Computed values

AgAuMgSr(11-20) slab (R3m, no. 160), 14.0 Å thick film | v2-sregTM | work function φ 3.51 eV